Within HSE06, kesterite Ag2ZnSiS4 ((001) in-plane biaxial strain of -3%) is found to have a calculated smallest direct gap of 3.024 eV, a strain energy of 9.118 meV/atom and an average in-plane stress (tensile positive) of -2.147 GPa. In the lab, unstrained Ag2ZnSiS4 (monoclinic, Pc) shows a band gap of 3.28 eV (direct).
Within PBEsol, Ta4C3P (space group R-3m) (lattice fixed to that of Zr4C3P) is found to have a C33 of 279.7 GPa, a C44 of 60.23 GPa, a Hill-averaged Poisson ratio of 0.259, a polycrystalline longitudinal elastic wave velocity vl of 4.644 km/s, a polycrystalline shear wave velocity of 2.648 km/s and a ΘD (elastic) of 363.8 K.
Cu2ZnCdGa2S6 (space group P1) was studied in HSE06, where its calculated band gap equals 1.64 eV.
Within r2SCAN, Sr2HfFeO6 (space group Fm-3m) is found to have an average DOS within approximately ±0.2 eV of the Fermi level of 0.394 states/eV per atom, a spin polarisation near the Fermi level of -100 %, a G_VRH of 106.3 GPa, a C44 of 92.32 GPa, a maximum spin magnetic moment on a single atom of 1.736 μB and a Hill-averaged Poisson ratio of 0.168.
Nb2SnReSe8 (space group Cm) (+2.25% uniaxial strain along [010]) was studied in rev-vdW-DF2, where its strain energy equals 3.213 meV/atom and its uniaxial tensile stress (negative in compression) equals 2.154 GPa.
Within SevenNet-l3i5 (machine-learned potential), sodium hexafluorohafnate (space group Immm) is found to have an average volume per atom of 12.8 Å³/atom.
SnHgZn2S4 (space group I-42m) ((001) in-plane biaxial strain of -1%) was studied in PET-MAD-S 1.6 (machine-learned potential), where its average volume per atom equals 24.0 Å³/atom.
Within PBEsol, VSn (space group P213) is found to have an average DOS within approximately ±0.2 eV of the Fermi level of 0.705 states/eV per atom, a G_VRH of 38.49 GPa, a Hill Young's modulus EH of 105.5 GPa, a C11 of 214.9 GPa, a C12 of 95.72 GPa and a C44 of 28.53 GPa.
MnCo3Pt2Ni2 (space group P-4m2) (P = 16 GPa) was studied in HSE06, where its average volume per atom equals 12.0 Å³/atom.
Within optB88-vdW, Ta3NbW2Ru2 (space group Pmm2) is found to have an average DOS within approximately ±0.2 eV of the Fermi level of 0.460 states/eV per atom.
Within r2SCAN, Ir2BC3 (space group Fmm2) (remark: doubtful: the cell isn't fully relaxed) is found to have an average volume per atom of 9.0 Å³/atom.
Within optB88-vdW, CSe2 (space group P42/mnm) (at 1.5 GPa) is found to have an average volume per atom of 26.0 Å³/atom.
Within PBEsol, TiNiCo6 (space group P4/mmm) (P4/mmm-type order, 33% pairs of dissimilar atoms) is found to have an average volume per atom of 10.8 Å³/atom.
Within r2SCAN, CsAlSe3 (space group Cc) is found to have a formation enthalpy of -1.10 eV per atom.
Within HSE06, Cd4Pb3S6Se (space group R3m) (remark: doubtful: it includes the strain energy of another functional's geometry) is found to have a formation enthalpy of -0.56 eV per atom.
Within vdW-DF-cx, Lu2NbVO8 (space group C2) (P = 1.5 GPa) is found to have a calculated band gap of 2.62 eV.
Li7Pt2 (space group P-31m) was studied in MACE-MPA-0 (machine-learned potential), where its lowest zone-center optical phonon frequency (negative if imaginary) equals 58.35 cm-1.
YNi4Cd (space group F-43m) ((001) plane strained biaxially by +1%, remaining dimensions unchanged) was studied in PBEsol, where its calculated band gap equals 0.00 eV.
Within r2SCAN, TlLuTe2 (space group P6_3/mmc) is found to have an electron band mass of 0.30 m₀.
Within SevenNet-l3i5 (machine-learned potential), LuNiSi2 (space group Cmcm) (remark: doubtful: it relaxed to a cell whose proportions differ from the given one's by over 8%) is found to have a formation enthalpy of -0.72 eV per atom.
Sr4As2ClBr (space group Imma) was studied in HSE06, where its average volume per atom equals 31.9 Å³/atom.
Within EV93, HfZr3S3Se5 (space group Cm) is found to have a calculated band gap of 0.66 eV.
Within HSE06+D3(BJ), C5H13N3O3 (space group P-1) ((001) in-plane biaxial strain of +2%) (remark: doubtful) is found to have an electron band mass of 5.89 m₀.
CuAl3P2Te2 (space group P-4m2) was studied in PBEsol+U+SOC, where its lowest zone-center optical phonon frequency (negative if imaginary) equals 50.38 cm-1.